Computed values

The reaction [C4H7O2]* + HfCl4 → Cl* + [C4H7O2]HfCl3* at a full inhibitor layer of butanoic acid (bound by nPrCOOH → C4H7O2* + ½ H2; 6.1 per nm²) on Cu(111) (clean surface) (1.48 nm² surface unit cell, gas-phase pressure of 10 Pa) was studied in transition-state theory on rev-vdW-DF2//r2SCAN+rVV10 (remark: not checked against measurements; from a constrained structure, not a true saddle; the top may be a constrained point on the way into the layer; with estimated vibrations), where its Arrhenius activation energy of the reaction from the adsorbed state (250 °C) equals 1.89 eV, its log10 of the rate constant of the reaction from the adsorbed state in s⁻¹ (250 °C) equals -5.5, its log10 of the reverse rate constant in s⁻¹ (250 °C) equals 2.0 and its log10 of the forward rate per site in s⁻¹, ignoring the reverse reaction (250 °C) equals -15.7.
The reaction [C6H5N]H* + Hf(NMe2)4 → [C6H5N]Hf(NMe2)3* + HNMe2 (Hf(NMe2)4 = tetrakis(dimethylamido)hafnium) at a full inhibitor layer of aniline (bound by aniline → C6H6N* + ½ H2; 3.3 per nm²) on Ru(10-10) (clean surface) (0.92 nm² surface unit cell, gas-phase pressure of 10 Pa) was studied in transition-state theory on r2SCAN+rVV10 (remark: not checked against measurements; crowded by its periodic images; r2SCAN+rVV10's magnetism here may be an artefact; with estimated vibrations), where its Arrhenius activation energy of the reaction from the adsorbed state (250 °C) equals 1.44 eV, its log10 of the prefactor of the reaction from the adsorbed state in s⁻¹ (250 °C) equals 8.4 and its log10 of the rate constant of the reaction from the adsorbed state in s⁻¹ (250 °C) equals -5.5.
Within transition-state theory on rev-vdW-DF2//r2SCAN+rVV10, the reaction MoCl5 → MoCl4* + Cl* at a full inhibitor layer of phenol (bound by phenol → C6H5O* + ½ H2; 5.6 per nm²), less one molecule per cell, on bare TiN(100) (1.78 nm² cell, gas at 10 Pa) (remark: not checked against measurements; each molecule is taken to wait as the bound ion; from a constrained structure, not a true saddle; its electronic state is in doubt; the adsorbed precursor is ionized, so this holds only at about one per cell; the top may be a constrained point on the way into the layer; with estimated vibrations) is found to have a Arrhenius activation energy of the reaction from the adsorbed state (400 °C) of 2.29 eV and a log10 of the rate constant of the reaction from the adsorbed state in s⁻¹ (400 °C) of -6.0.
Within transition-state theory on rev-vdW-DF2//r2SCAN+rVV10, the reaction MoO2(acac)2 → C10H13MoO6* + H* (by C-H scission; MoO2(acac)2 = bis(acetylacetonato)dioxomolybdenum) at a full inhibitor layer of acetic acid (bound by AcOH → C2H3O2* + ½ H2; 7.4 per nm²) on bare W(110) (1.48 nm² cell, gas at 10 Pa) (remark: not checked against measurements; from a constrained structure, not a true saddle; the inhibitors move aside, over an unknown barrier; with estimated vibrations) is found to have a Arrhenius activation energy of the reaction from the adsorbed state (250 °C) of 3.78 eV, a log10 of the rate constant of the reaction from the adsorbed state in s⁻¹ (250 °C) of -27.7 and a log10 of the reaction probability per collision (250 °C) of -40.6.
The reaction O-H* + ZrCl4 → O-ZrCl3* + HCl at a full inhibitor layer of (dimethylamino)trimethylsilane (bound by SiMe3(NMe2) + H* → SiC3H9* + C2H7N; 2.5 per nm²), less one molecule per cell, on amorphous HfO2 with 6.7×10¹⁴ OH/cm² (1.19 nm² surface unit cell, gas-phase pressure of 10 Pa) was studied in transition-state theory on HSE06-D3(BJ)//r2SCAN+rVV10 (remark: not checked against measurements; one patch of a glass that a learned potential made; with estimated vibrations), where its Arrhenius activation energy of the reaction from the adsorbed state (250 °C) equals 0.81 eV, its log10 of the rate constant of the reaction from the adsorbed state in s⁻¹ (250 °C) equals 5.3, its log10 of the reverse rate constant in s⁻¹ (250 °C) equals 9.8 and its log10 of the reaction probability per collision (250 °C) equals 0.0.
The reaction Mo(CO)6 → Mo(CO)5* + CO on α-cristobalite SiO2(101) with 4.9 OCH3 per nm² (1.63 nm² cell, gas at 10 Pa) was studied in transition-state theory on ωB97M-V//r2SCAN+rVV10 (remark: r2SCAN+rVV10 missed its lab check on sticking probabilities; a lower, reacted state exists), where its Arrhenius activation energy of the reaction from the adsorbed state (250 °C) equals 1.26 eV, its log10 of the rate constant of the reaction from the adsorbed state in s⁻¹ (250 °C) equals 0.7, its log10 of the reverse rate constant in s⁻¹ (250 °C) equals 8.9 and its log10 of the reaction probability per collision (250 °C) equals -12.1.